BaPd2Au (R-3m), (10-10) surface, 4.0 Å film / DFT-r2SCAN / average nearest-neighbor distance: 2.760 Å / slab thickness between the outermost nuclei: 3.231 Å / smallest interatomic separation: 2.677 Å